Computed values

PBE run on YCr6Ge6 (P6/mmm) finished: D(E) averaged from about 0.4 eV below to about 0.4 eV above EF = 0.787 states/eV per atom
PBE0 run on PbZnO2 (P4/nmm), +2% (001) biaxial strain finished: calculated band-gap energy = 2.45 eV
LDA run on Fe3Co3Pt2 (Pmmm) (remark: doubtful: it includes the strain energy of another functional's geometry) finished: enthalpy of formation = -0.03 eV per atom
SevenNet-l3i5+D3(BJ) (machine-learned potential) run on SrPbTi2O6 (I-42m), +2% uniaxial deformation along [001] finished: average volume per atom = 12.2 Å³/atom
mBJ run on YGaAl4N6 (Cm) finished: calculated band-gap energy = 3.91 eV
PBEsol run on Cd2Sn3O8 (C2/m), keeping the Zn2Sn3O8 lattice finished: average nearest-neighbour interatomic distance = 2.042 Å, Cd-site bond length averaged over the 5 nearest neighbours = 2.197 Å
PBEsol run on Hf3VAlSi3 (Pm) finished: average volume per atom = 16.2 Å³/atom
r2SCAN run on ordered PbGe0.5Sn0.5 (P3m1) finished: D(E) averaged from about 0.2 eV below to about 0.2 eV above EF = 0.183 states/eV per atom
MACE-MPA-0+D3(BJ) (machine-learned potential) run on Sn5S9Se, sheet, +2% biaxial strain in its plane finished: energy difference ΔE with respect to the unstrained lattice = 9.263 meV atom⁻¹, mean in-plane 2D stress (positive = tensile) = 1.780 N/m
PBE run on ilmenite-type NaNbO3 (remark: doubtful) finished: harmonic mean of the directional hole effective masses = 2.627 m_0
LAK run on MnWSb2 (P-3m1), under an applied pressure of 1.5 GPa finished: net spin moment = 0.41 μB per atom
PBEsol run on Cu2Fe2AsSb (P4mm) finished: net spin moment = 0.76 μB per atom
PBE0@PBE run on Li8HfO6 (R-3), under an applied pressure of 2.5 GPa finished: calculated band-gap energy = 8.12 eV
LDA run on HfTa2NbC4 (Cm) finished: average volume per atom = 11.1 Å³/atom
PBE+D3(BJ) run on CdSn2CuO4 (Pmm2), under an applied pressure of 6 GPa finished: average volume per atom = 14.1 Å³/atom
PBE run on Mn7Co (Pmmm) finished: calculated density = 8.145 g cm⁻³, average nearest-neighbour interatomic distance = 2.496 Å, lattice parameter a = 2.548 Å, unit-cell edge length b = 3.465 Å, cell parameter along the c axis = 10.24 Å, Mn-site bond length averaged over the 12 nearest neighbours = 2.523 Å